Calculated properties

With HSE06@PBE, we obtain for hexagonal La2BiAlO6 (space group P-6m2) a computed minimum direct band gap of 3.772 eV.
With DFT-PBE, we obtain for trigonal ordered In0.5Ga0.5P (space group P3m1) (+1.5% biaxial strain parallel to (0001)) a computed minimum direct band gap of 0.531 eV. Experimentally, unstrained In0.5Ga0.5P (alloy, F-43m) has a band gap of 1.85 eV (direct).
Calculations on monoclinic ordered Sn0.5Si0.5O2 (space group P21) (+1.2% strain applied along the [100] axis) with AM05 yield a computed minimum direct band gap of 2.604 eV.
With DFT-PBEsol, we obtain for rhombohedral Zn3InAlO6 (space group R3m) (+0.5% biaxial strain parallel to (0001)) a computed minimum direct band gap of 1.343 eV.